Simulation summary

HSE06 gives the (110) face of yttrium bismuth selenide (Y5Bi4Se) (space group I4/m, no. 87) (slab thickness = 6.9 Å) (remark: doubtful: it includes the strain energy of another functional's geometry) a surface energy of 0.83 J/m².
TM predicts that the (11-20) face of InAlNSb (space group P3m1, no. 156) (slab thickness = 7.8 Å) (remark: doubtful: it includes the strain energy of another functional's geometry) has a surface energy of 0.28 J/m².
PET-OMat-S (machine-learned potential) gives the (101) face of niobium boride (Nb3B2) (space group P4/mbm, no. 127) (slab thickness = 4.3 Å) a surface energy of 3.06 J/m².
HSE06 predicts that the (010) face of Ga2NP (space group Cm, no. 8) (slab thickness = 8.8 Å) has a surface energy of 0.58 J/m².
PET-OMat-S (machine-learned potential) gives the (10-10) face of In2PSb (space group P-3m1, no. 164) (slab thickness = 3.4 Å) a surface energy of 0.35 J/m².
PBEsol predicts that the (100) face of YCo2Ga2 intermetallic (space group I4/mmm, no. 139) (slab thickness = 8.0 Å) has a surface energy of 1.86 J/m².
HSE06 gives the (11-20) surface of GaBNP (space group P3m1) (6.4 Å film) a surface energy of 1.07 J/m².
r2SCAN gives the (100) face of La3Cu2Zn7 intermetallic (space group C2/m, no. 12) (slab thickness = 13.2 Å) a surface energy of 0.96 J/m².
PET-OMAD-S (machine-learned potential) gives the (100) surface of Ca2Pd2Cu (space group Immm) (6.4 Å film) a surface energy of 1.06 J/m².
r2SCAN predicts that the (010) face of Ba2GeO2Te2 (space group P2_1/m, no. 11) (slab thickness = 15.9 Å) has a surface energy of 0.32 J/m².
PET-OMat-S (machine-learned potential) gives the (11-20) face of Co3AgCu3 intermetallic (space group R3m, no. 160) (slab thickness = 6.4 Å) a surface energy of 1.58 J/m².
r2SCAN predicts that the (100) surface of Pt2Cu5Ge (space group Pbam) (10.5 Å film) has a surface energy of 1.71 J/m².
BEEF-vdW predicts that the (010) face of lanthanum cobalt nitride (La6Co2N) (space group C2/m, no. 12) (slab thickness = 7.7 Å) (remark: doubtful: it includes the strain energy of another functional's geometry) has a surface energy of 0.63 J/m².
PET-OMat-S (machine-learned potential) predicts that the (001) face of λ-manganese(IV) oxide (slab thickness = 4.0 Å) (remark: not the ground state) has a surface energy of 0.97 J/m².
r2SCAN predicts that the (010) surface of U2CrN3 (space group Immm) (7.4 Å film) (remark: doubtful: it includes the strain energy of another functional's geometry) has a surface energy of 1.86 J/m².
vdW-DF2 gives the (001) face of CdGa2GeO6 (space group C2/c, no. 15) (slab thickness = 7.9 Å) (remark: doubtful: it includes the strain energy of another functional's geometry) a surface energy of 1.02 J/m².
r2SCAN gives the (11-20) face of Cr4AlGeC2 (space group P-6m2, no. 187) (slab thickness = 7.1 Å) (remark: doubtful: the reference from which the result counts may be unsound) a surface energy of 1.66 J/m².
PET-OMAD-S (machine-learned potential) predicts that the (010) face of strontium scandium copper telluride (SrScCuTe3) (space group P2_1/m, no. 11) (slab thickness = 8.4 Å) has a surface energy of 0.53 J/m².
HSE06 gives the (010) face of VMo2 intermetallic (space group P2_1/m, no. 11) (slab thickness = 10.9 Å) (remark: doubtful: it includes the strain energy of another functional's geometry) a surface energy of 3.19 J/m².
PBEsol gives the (110) surface of Mn2FePtNi2 (space group P4mm) (7.7 Å film) a surface energy of 2.24 J/m².
LDA predicts that the (010) surface of VMoAs4 (space group Cm) (8.2 Å film) (remark: doubtful: it includes the strain energy of another functional's geometry) has a surface energy of 1.77 J/m².
PET-OMat-S (machine-learned potential) predicts that the (010) face of Sc2Ge2Se5 (space group Cm, no. 8) (slab thickness = 10.9 Å) has a surface energy of 0.15 J/m².
r2SCAN gives the (100) face of Ga5P4Sb (space group I-4, no. 82) (slab thickness = 17.6 Å) a surface energy of 1.14 J/m².
MACE-MPA-0 (machine-learned potential) gives the (100) face of Sr2Cu2CoO2S2 (space group I4/mmm, no. 139) (slab thickness = 5.7 Å) a surface energy of 0.65 J/m².
PBEsol+D3 predicts that the (100) surface of Sr4PbSe5 (space group I4/m) (19.6 Å film) (remark: doubtful: it includes the strain energy of another functional's geometry) has a surface energy of 0.72 J/m².
r2SCAN+SOC predicts that the (111) face of Ba2Sr6Au intermetallic (space group Fm-3m, no. 225) (slab thickness = 14.1 Å) has a surface energy of 0.33 J/m².
HSE06 predicts that the (100) face of lanthanum cobalt nitride (LaCoN3) (space group P-1, no. 2) (slab thickness = 8.1 Å) has a surface energy of 0.58 J/m².
PET-MAD-S 1.6 (machine-learned potential) predicts that the (11-20) face of TiNb3CN3 (space group R3m, no. 160) (slab thickness = 4.6 Å) has a surface energy of 2.89 J/m².
r2SCAN+rVV10 predicts that the (001) face of gallium orthotantalate (GaTaO4) (space group C2/m, no. 12) (slab thickness = 19.1 Å) (remark: doubtful: it includes the strain energy of another functional's geometry) has a surface energy of 0.75 J/m².
PBEsol predicts that the (010) face of Fe3Al2 intermetallic (space group Fdd2, no. 43) (slab thickness = 6.1 Å) (remark: doubtful: the cells may differ in a second way, such as a distortion that only some of them made, so their differences needn't come from the stated change) has a surface energy of 2.29 J/m².
PET-MAD-S 1.6 (machine-learned potential) predicts that the (11-20) face of actinium gallium fluoride (AcGaF6) (space group R-3m, no. 166) (slab thickness = 7.1 Å) has a surface energy of 0.39 J/m².
HSE06 gives the (11-20) face of IrCu3Al6 intermetallic (space group P3m1, no. 156) (slab thickness = 8.3 Å) (remark: doubtful: it includes the strain energy of another functional's geometry) a surface energy of 1.38 J/m².